DFT results

crystal, space group, method, result
Cd2LaZn3, P6/mmm, DFT-PBEsol, c33 139.4 GPa; c44 45.70 GPa; direction-averaged Drude plasma frequency 4.024 eV; in-plane Drude plasma frequency 3.675 eV; unscreened plasma frequency along c 4.644 eV; directionally averaged resistivity–mean free path product 17.67 10⁻¹⁶ Ω m²
RhTa5, P4/mmm, DFT-HSE06, c33 302.3 GPa; c44 87.09 GPa; ν_H 0.359; longitudinal wave speed c_L in a polycrystal 4.428 km s⁻¹; polycrystalline transverse sound velocity 2.074 km s⁻¹; Debye temperature from elastic constants 269.1 K
AlFe4Pb2V, R-3m, DFT-PBEsol, c33 259.7 GPa; c44 71.79 GPa; ν_H 0.334; longitudinal wave speed c_L in a polycrystal 5.061 km s⁻¹; polycrystalline transverse sound velocity 2.526 km s⁻¹; Debye temperature from elastic constants 354.1 K
ordered Ti2In0.5Al0.5, P-6m2, DFT-PBEsol, c33 227.4 GPa; c44 59.60 GPa; direction-averaged Drude plasma frequency 2.659 eV; in-plane Drude plasma frequency 2.334 eV; unscreened plasma frequency along c 3.213 eV; directionally averaged resistivity–mean free path product 13.75 10⁻¹⁶ Ω m²
Ba2GeIn3, R-3m, DFT-r2SCAN, c33 61.88 GPa; c44 26.97 GPa; ν_H 0.231; longitudinal wave speed c_L in a polycrystal 3.366 km s⁻¹; polycrystalline transverse sound velocity 1.990 km s⁻¹; Debye temperature from elastic constants 212.4 K
Al3RuTa2, P63/mmc, DFT-PBEsol, c33 317.9 GPa; c44 118.8 GPa; ν_H 0.270; longitudinal wave speed c_L in a polycrystal 5.756 km s⁻¹; polycrystalline transverse sound velocity 3.234 km s⁻¹; Debye temperature from elastic constants 433.4 K
HgCd4S2Se3, R3m, DFT-PBEsol, c33 87.05 GPa; c44 13.54 GPa; ν_H 0.368; longitudinal wave speed c_L in a polycrystal 3.600 km s⁻¹; polycrystalline transverse sound velocity 1.645 km s⁻¹; Debye temperature from elastic constants 184.4 K
La5O9Y, P3m1, DFT-PBEsol, c33 139.5 GPa; c44 66.53 GPa; ν_H 0.352; longitudinal wave speed c_L in a polycrystal 5.251 km s⁻¹; polycrystalline transverse sound velocity 2.506 km s⁻¹; Debye temperature from elastic constants 336.4 K
MgTe3Zn2, P-3m1, DFT-PBEsol, c33 88.71 GPa; c44 29.45 GPa; ν_H 0.317; longitudinal wave speed c_L in a polycrystal 3.812 km s⁻¹; polycrystalline transverse sound velocity 1.972 km s⁻¹; Debye temperature from elastic constants 228.5 K
InIr2Sc3, P4/mmm, DFT-PBEsol, c33 99.21 GPa; c44 71.89 GPa; direction-averaged Drude plasma frequency 3.860 eV; in-plane Drude plasma frequency 3.304 eV; unscreened plasma frequency along c 4.781 eV; directionally averaged resistivity–mean free path product 17.94 10⁻¹⁶ Ω m²
SrIr2Si2, I4/mmm, DFT-PBEsol, c33 155.9 GPa; c44 92.99 GPa; direction-averaged Drude plasma frequency 4.164 eV; in-plane Drude plasma frequency 3.695 eV; unscreened plasma frequency along c 4.970 eV; directionally averaged resistivity–mean free path product 19.51 10⁻¹⁶ Ω m²
BBr2Ca2O3Rb, R32, DFT-PBEsol, c33 23.52 GPa; c44 1.67 GPa; ν_H 0.389
Pt4S2Se5Te, P3m1, rVV10, c33 39.83 GPa; c44 24.61 GPa; ν_H 0.264
BCHf, P63/mmc, DFT-PBEsol, c33 362.1 GPa; c44 176.6 GPa; direction-averaged Drude plasma frequency 7.432 eV; in-plane Drude plasma frequency 7.129 eV; unscreened plasma frequency along c 8.004 eV; directionally averaged resistivity–mean free path product 6.885 10⁻¹⁶ Ω m²
BaO2Sc2, I4/mmm, DFT-PBEsol, c33 45.71 GPa; c44 10.15 GPa; direction-averaged Drude plasma frequency 1.724 eV; in-plane Drude plasma frequency 1.612 eV; unscreened plasma frequency along c 1.928 eV; directionally averaged resistivity–mean free path product 42.70 10⁻¹⁶ Ω m²
Au2MgSrZn2, P-3m1, DFT-PBEsol, c33 75.96 GPa; c44 19.96 GPa; ν_H 0.315; longitudinal wave speed c_L in a polycrystal 3.458 km s⁻¹; polycrystalline transverse sound velocity 1.796 km s⁻¹; Debye temperature from elastic constants 218.5 K
BaMnRhP2, I-4m2, DFT-HSE06, c33 111.7 GPa; c44 41.94 GPa; ν_H 0.242; longitudinal wave speed c_L in a polycrystal 5.152 km s⁻¹; polycrystalline transverse sound velocity 3.005 km s⁻¹; Debye temperature from elastic constants 372.8 K
As2BaO8Zr, P-3, DFT-PBEsol, c33 72.92 GPa; c44 36.22 GPa; ν_H 0.157; longitudinal wave speed c_L in a polycrystal 3.749 km s⁻¹; polycrystalline transverse sound velocity 2.391 km s⁻¹; Debye temperature from elastic constants 312.4 K
CdSnAsSb, R3m, DFT-PBEsol, c33 73.35 GPa; c44 12.25 GPa; ν_H 0.331; longitudinal wave speed c_L in a polycrystal 3.444 km s⁻¹; polycrystalline transverse sound velocity 1.729 km s⁻¹; Debye temperature from elastic constants 183.9 K
ordered W0.5Mo0.5Pt2, P4/mmm, DFT-PBEsol, c33 447.3 GPa; c44 120.3 GPa; ν_H 0.310; longitudinal wave speed c_L in a polycrystal 4.847 km s⁻¹; polycrystalline transverse sound velocity 2.542 km s⁻¹; Debye temperature from elastic constants 343.1 K
InGa2AlSb4, I-4, DFT-PBEsol, "c33 74.57 GPa; c44 35.32 GPa; ν_H 0.266; hardness (Vickers, empirical estimate) 4.177 GPa; longitudinal wave speed c_L in a polycrystal 4.046 km s⁻¹; polycrystalline transverse sound velocity 2.285 km s⁻¹"
HfP2V3, I4mm, DFT-PBEsol, c33 366.1 GPa; c44 97.20 GPa; ν_H 0.352
Mo7Ag, P4/mmm, DFT-PBEsol, c33 402.6 GPa; c44 105.2 GPa; ν_H 0.327; longitudinal wave speed c_L in a polycrystal 6.085 km s⁻¹; polycrystalline transverse sound velocity 3.087 km s⁻¹; Debye temperature from elastic constants 413.0 K
AgIn3La2, P3m1, DFT-PBEsol, c33 75.70 GPa; c44 47.58 GPa; ν_H 0.254; longitudinal wave speed c_L in a polycrystal 3.795 km s⁻¹; polycrystalline transverse sound velocity 2.181 km s⁻¹; Debye temperature from elastic constants 241.5 K